## strontium nickel niobate (Sr3NiNb2O9) in P-3m1
GGA-PBEsol results
remark: doubtful
effective mass of electrons: 0.95 m₀

## Ru2ZnGa in I4/mmm
AM05 results
remark: doubtful: it includes the strain energy of another functional's geometry
formation energy from the elements: 0.02 eV atom⁻¹